Q: What does ωB97M-V/C-PCM//B3LYP-D4 with no outer waters and a literature proton hydration energy give for [Ce(C2H5O7P2)(H2O)6](aq) ⇌ [Ce(C2H4O7P2)(H2O)4]⁻(aq) + 2 H2O + H⁺(aq) (ligand, in any protonation state: 1-hydroxyethane-1,1-diphosphonate) (remark: the same calculation in ωB97M-V/SMD missed its lab check)?
A: The pK_a at 25 °C is 14.9.

Task: estimate the ωB97M-V/C-PCM//B3LYP-D4 with no outer waters and a literature proton hydration energy result for the acid dissociation [SnCl2(H2O)] ⇌ [SnCl2(OH)]⁻ + H⁺ in water (remark: the same calculation in ωB97M-V/SMD missed its lab check).
Answer: pK_a at 25 °C -0.3

Q: What does r²SCAN-D4/SMD//B3LYP-D4 with 12 explicit outer waters give for the aqueous equilibrium [As(C2H3O2)(OH)2] ⇌ [AsO(C2H3O2)(OH)]⁻ + H⁺ (ligand, in any protonation state: acetate) (remark: the same calculation in ωB97M-V/SMD missed its lab check; the method's mean absolute error on like measurements is 2.6 log units)?
A: The pK_a at 25 °C is 6.5.

Q: What does r²SCAN-D4/SMD//B3LYP-D4 with 12 explicit outer waters give for the equilibrium [Ca(C3H3O4)(H2O)6]⁺ + H2O ⇌ [Ca(C3H2O4)(H2O)7] + H⁺ in aqueous solution (ligand, in any protonation state: malonate) (remark: the same calculation in ωB97M-V/SMD missed its lab check; the method's mean absolute error on like measurements is 2.6 log units)?
A: The pK_a at 25 °C is 2.9.

Q: What does ωB97M-V/SMD//B3LYP-D4 with no outer waters and a literature proton hydration energy give for the dissociation of [TeO(H3SiO4)(OH)4]⁻ into [TeO2(H3SiO4)(OH)3]²⁻ and H⁺ in water (ligand, in any protonation state: silicate) (remark: this method missed its lab check; the method's mean absolute error on like measurements is 4.1 log units)?
A: The pK_a at 25 °C is 13.4 and the standard free energy of reaction (ΔG°_r, 25 °C) is 76.7 kJ mol⁻¹.

Q: What does LC-ωPBE-D3(BJ)/SMD//B3LYP-D4 with no outer waters and a literature proton hydration energy give for the loss of H⁺ from [Hf(C2H5NO2)(OH)2(H2O)3]²⁺ to form [Hf(C2H4NO2)(OH)2(H2O)3]⁺ in aqueous solution (ligand, in any protonation state: glycinate) (remark: the same calculation in ωB97M-V/SMD missed its lab check; the method's mean absolute error on like measurements is 4.1 log units)?
A: The pK_a at 25 °C is 1.7.

Task: estimate the ωB97M-V/SMD//B3LYP-D4 with 12 explicit outer waters result for the aqueous equilibrium [Mn(C3H3O4)(H2O)4]⁺ ⇌ [Mn(C3H2O4)(H2O)4] + H⁺ (ligand, in any protonation state: malonate) (remark: this method missed its lab check; the method's mean absolute error on like measurements is 1.6 log units).
Answer: pK_a at 25 °C 2.1 and standard free energy of reaction (ΔG°_r, 25 °C) 12.0 kJ mol⁻¹

Task: estimate the ωB97M-V/SMD//B3LYP-D4 with 12 explicit outer waters result for the acid dissociation [Au(HSO4)(H2O)] ⇌ [Au(SO4)(H2O)]⁻ + H⁺ in water (ligand, in any protonation state: sulfate) (remark: this method missed its lab check; the method's mean absolute error on like measurements is 1.6 log units; a species often fell apart among outer waters).
Answer: pK_a at 25 °C -3.2 and standard free energy of reaction (ΔG°_r, 25 °C) -18.2 kJ mol⁻¹

Task: estimate the ωB97M-V/SMD//B3LYP-D4 with no outer waters and a literature proton hydration energy result for the aqueous equilibrium [Fe(C3H4N2)2(H2O)4]³⁺ ⇌ [Fe(C3H4N2)2(OH)(H2O)3]²⁺ + H⁺ (ligand, in any protonation state: pyrazole) (remark: this method missed its lab check; the method's mean absolute error on like measurements is 4.1 log units).
Answer: pK_a at 25 °C -7.2 and standard free energy of reaction (ΔG°_r, 25 °C) -41.0 kJ mol⁻¹

Q: What does ωB97M-V/SMD//B3LYP-D4 with no outer waters and a literature proton hydration energy give for the acid dissociation [Sr(C5H7O2)(H2O)6]⁺ ⇌ [Sr(C5H7O2)(OH)(H2O)5] + H⁺ in water (ligand, in any protonation state: acetylacetonate) (remark: this method missed its lab check; the method's mean absolute error on like measurements is 4.1 log units)?
A: The pK_a at 25 °C is 16.7 and the standard free energy of reaction (ΔG°_r, 25 °C) is 95.6 kJ mol⁻¹.

Task: estimate the ωB97M-V/SMD//B3LYP-D4 with no outer waters and a literature proton hydration energy result for the acid dissociation [La(C5H7O2)(H2O)7]²⁺ ⇌ [La(C5H7O2)(OH)(H2O)4]⁺ + 2 H2O + H⁺ in water (ligand, in any protonation state: acetylacetonate) (remark: this method missed its lab check; the method's mean absolute error on like measurements is 4.1 log units).
Answer: pK_a at 25 °C 11.5 and standard free energy of reaction (ΔG°_r, 25 °C) 65.8 kJ mol⁻¹

Task: estimate the PBE0-D3(BJ)/SMD//B3LYP-D4 with no outer waters and a literature proton hydration energy result for the acid dissociation [Ca(H3SiO4)(H2O)6]⁺ ⇌ [Ca(H2SiO4)(H2O)6] + H⁺ in water (ligand, in any protonation state: silicate) (remark: the same calculation in ωB97M-V/SMD missed its lab check; the method's mean absolute error on like measurements is 4.1 log units).
Answer: pK_a at 25 °C 15.0

Task: estimate the LC-ωPBE-D3(BJ)/SMD//B3LYP-D4 with no outer waters and a literature proton hydration energy result for the loss of H⁺ from [Y(C2H4NO2)(H2O)6]²⁺ to form [Y(C2H4NO2)(OH)(H2O)5]⁺ in aqueous solution (ligand, in any protonation state: glycinate) (remark: the same calculation in ωB97M-V/SMD missed its lab check; the method's mean absolute error on like measurements is 4.1 log units).
Answer: pK_a at 25 °C 10.5

Task: estimate the r²SCAN-D4/SMD//B3LYP-D4 with 12 explicit outer waters result for the acid dissociation [Zn(C3H4N2)2(H2O)4]²⁺ ⇌ [Zn(C3H4N2)2(OH)(H2O)]⁺ + 2 H2O + H⁺ in water (ligand, in any protonation state: imidazole) (remark: the same calculation in ωB97M-V/SMD missed its lab check; the method's mean absolute error on like measurements is 2.6 log units).
Answer: pK_a at 25 °C 4.8

Task: estimate the LC-ωPBE-D3(BJ)/SMD//B3LYP-D4 with no outer waters and a literature proton hydration energy result for the acid dissociation [Ru(SO4)(H2O)5] ⇌ [Ru(SO4)(OH)(H2O)4]⁻ + H⁺ in water (ligand, in any protonation state: sulfate) (remark: the same calculation in ωB97M-V/SMD missed its lab check; the method's mean absolute error on like measurements is 4.1 log units; a structure keeps a stray imaginary mode).
Answer: pK_a at 25 °C 14.3

Task: estimate the ωB97M-V/SMD//B3LYP-D4 with 12 explicit outer waters result for the acid dissociation [Mg(C2H7O7P2)(H2O)4]⁺ ⇌ [Mg(C2H6O7P2)(H2O)4] + H⁺ in water (ligand, in any protonation state: 1-hydroxyethane-1,1-diphosphonate) (remark: this method missed its lab check; the method's mean absolute error on like measurements is 1.6 log units).
Answer: pK_a at 25 °C -1.9 and standard free energy of reaction (ΔG°_r, 25 °C) -10.7 kJ mol⁻¹